Compound	Symmetry	Method	V/N [Å³ per atom]
Zr2NbN3	P-3m1	GGA-PBEsol	11.3
ordered H2Cd0.5Zn0.5O2	P2/m, no. 10	rev-vdW-DF2	9.1